Simulation summary

Crystal & Symmetry & System & Functional & Theoretical band gap [eV] \\
\hline
W₃N₂ & R3̄c, rhombohedral & - & HSE06 & 0.00 \\
Ag₂B₂SeTe₃ & C2, monoclinic & (001) in-plane biaxial strain of +3% & MS2 & 1.25 \\
ZrWCoSi₂ & I4̄m2, tetragonal & - & BEEF-vdW & 0.00 \\
Ru2Ga3 & I4/mmm & -0.75% uniaxial strain along [100] & HISS & 0.00 \\
La6Sb3Se2S & C2/m & - & HSE06 & 0.00 \\
SnGe₂S₆ & C2/c, monoclinic & - & GW (G₀W₀@r2SCAN) & 3.27 \\
Rb₃K₃TeS₂Se₃ & R3, rhombohedral & - & HISS & 2.21 \\
TaSi & Cmcm, orthorhombic & - & HSE06 & 0.00 \\
In3AlP2Sb2 & Pm & - & BEEF-vdW & 0.00 \\
NbWRhCu & Pmm2, orthorhombic & - & r²SCAN & 0.00 \\
Na₂TeBr₃Cl₃ & Cm, monoclinic & - & r2SCAN+rVV10 & 2.39 \\
Hf₂V₂CN₃ & P4/mmm, tetragonal & - & HSE06 & 0.00 \\
NiCu₂Al₃ & Cmmm, orthorhombic & - & r²SCAN & 0.00 \\
Rb₃AuBr₂ & Immm, orthorhombic & - & DD-r2SCANH & 5.19 \\
Li2ZrCl6 & R-3 & - & r2SCAN+D3(BJ) & 3.96 \\
LaRu₂GeSi & I4mm, tetragonal & same cell size and shape as LaCo₂GeSi & HSE12s & 0.00 \\